Calculated properties

* Ba8Sb2AsP (space group No. 38): PBEsol+D3(BJ) density of states within about 0.4 eV of the Fermi level 0.613 states/eV per atom
* tin disulfide (SnS2), 2D sheet, -1.6% uniaxial strain along the shortest lattice vector: PET-OMat-S (machine-learned potential) energy relative to the unstrained cell 2.180 meV/atom, uniaxial stress, positive in tension -1.111 N/m
* ordered Si0.5Ge0.5 (space group No. 53): GFN1-xTB (tight binding) calculated smallest direct gap 0.347 eV
* zinc-blende copper(I) chloride (space group No. 216), uniaxial strain ∥ [001]: +1%: GFN1-xTB (tight binding) calculated smallest direct gap 1.752 eV [experiment: unstrained CuCl (F-43m): band gap = 3.4 eV (direct)]